At the PBEsol on r²SCAN geometries level, the recoil ejection of MoF from the surface of F-substituted monolayer MoS2 (2.9 F per nm² on S sites) (kick along the outward normal to the group MoF as a whole with ligands that it shared with its neighbours, which has 3 Mo-S, 2 Mo-F and 1 F-Mo bonds to the surface and whose Mo lies 1.51 Å below the highest atom, 1.40 nm² cell at 0 K) (remark: not checked against measurements) shows an energy to remove a neutral MoF fragment to infinity without any relaxation of 9.63 eV. At the RPBE on r²SCAN geometries level, the recoil ejection of NH3 from the surface of initially adsorbate-free TiN(100) slab with H added at an areal density of 22.4 nm⁻² (kick along the outward normal to the group NH3 as a whole, which has 1 N-Ti bond to the surface and whose N lies 0.64 Å below the highest atom, 0.71 nm² cell at 0 K) (remark: not checked against measurements) shows an energy to remove a neutral NH3 fragment to infinity without any relaxation of 0.66 eV. According to PBEsol on r²SCAN geometries, the recoil ejection of AlF from the surface of surface obtained by adding 10.9 F atoms per nm² to bare Al(111) (kick along the outward normal to the group AlF as a whole, which has 4 Al-F bonds to the surface and whose Al lies 1.55 Å below the highest atom, 0.83 nm² cell at 0 K) (remark: the same calculation in r2SCAN missed its lab check on differences between elements' cohesive energies) has an energy to remove a neutral AlF fragment to infinity without any relaxation of 7.23 eV. According to r2SCAN meta-GGA, the recoil ejection of H from the surface of H-passivated Si(110) (one H per top Si) with 3.2 per nm² of supplementary H (kick along the outward normal to the H atom, which has 1 H-Si bond to the surface and is outermost, 1.25 nm² cell at 0 K) (remark: this method missed its lab check on differences between elements' cohesive energies) has an unrelaxed binding energy of H (cost of removal as a neutral atom, all atoms fixed) of 3.82 eV. According to PBEsol on r²SCAN geometries, the recoil ejection of CuH from the surface of surface obtained by adding 1.4 H atoms per nm² to bare Cu(110) (kick along the outward normal to the group CuH as a whole with ligands that it shared with its neighbours, which has 7 Cu-Cu and 2 H-Cu bonds to the surface and whose Cu lies 0.51 Å below the highest atom, 0.72 nm² cell at 0 K) (remark: the same calculation in r2SCAN missed its lab check on differences between elements' cohesive energies) has an energy to remove a neutral CuH fragment to infinity without any relaxation of 4.44 eV. According to r²SCAN+rVV10 on r²SCAN geometries, the recoil ejection of HfF from the surface of reconstruction of clean monoclinic HfO2(001) in which 2 F were then put in place of O at 11.4 per nm² (kick along the outward normal to the group HfF as a whole with ligands that it shared with its neighbours, which has 3 Hf-O, 3 Hf-F and 1 F-Hf bonds to the surface and whose Hf lies 1.41 Å below the highest atom, 1.06 nm² cell at 0 K) (remark: not checked against measurements) has an energy to remove a neutral HfF fragment to infinity without any relaxation of 23.28 eV. At the PBEsol on r²SCAN geometries level, the recoil ejection of N from the surface of bare θ-TaN(0001), ending in Ta (kick along the outward normal to the N atom, which has 6 N-Ta bonds to the surface and lies 1.47 Å below the highest atom, 0.89 nm² cell at 0 K) (remark: not checked against measurements) shows an unrelaxed binding energy of N (cost of removal as a neutral atom, all atoms fixed) of 9.93 eV. According to PBEsol on r²SCAN geometries, the recoil ejection of H from the surface of dimerized Si0.5Ge0.5(100) (2×1) precovered with one H per dimer atom and loaded with an additional 2.4 HF per nm² (kick along the outward normal to the H atom, which has 1 H-Ge bond to the surface and lies 1.66 Å below the highest atom, 1.22 nm² cell at 0 K) (remark: not checked against measurements) has an unrelaxed binding energy of H (cost of removal as a neutral atom, all atoms fixed) of 3.19 eV.